First-principles data

Calculations on HfFeNi4 (R3m, no. 160) with rVV10 (remark: doubtful: it includes the strain energy of another functional's geometry) yield an energy of mixing ΔE_mix (reference states: HfFe5 and HfNi5, both in space group F-43m) of 25.54 meV/atom.